Crystal  System  Method  ¹⁷O HFC principal value Aii (lowest in magnitude) [MHz]  Oxygen-17 hyperfine interaction tensor eigenvalue with the middle absolute value [MHz]  ¹⁷O principal hyperfine coupling constant (largest in magnitude) [MHz]  Core spin-polarisation contribution to A_iso(¹⁷O) [MHz]
monoclinic hafnium(IV) oxide  Pd_Hf, charge -1, spin 1/2, about C1 symmetry, nucleus: O with 1 Pd at 1.97 Å and 2 Hf at 2.05 to 2.07 Å, 1.97 Å from the atom with the most spin  HSE06 hybrid DFT  -6.08  -6.29  -16.2  1.89